SnSbAs2 (R3m) was studied in r2SCAN+rVV10, where its lowest optical phonon at the zone centre (negative if imaginary) equals 32.19 cm⁻¹.
Within PET-OMat-S (machine-learned potential), WTi8 (I4/mmm) is found to have a lowest optical phonon at the zone centre (negative if imaginary) of -90.27 cm⁻¹.
Sc2InSe (R3m) was studied in PET-OMAD-S (machine-learned potential), where its lowest optical phonon at the zone centre (negative if imaginary) equals 82.08 cm⁻¹.
Within PET-MAD-S 1.6 (machine-learned potential), GaAlSe2 (I4/mcm) is found to have a lowest optical phonon at the zone centre (negative if imaginary) of -48.78 cm⁻¹.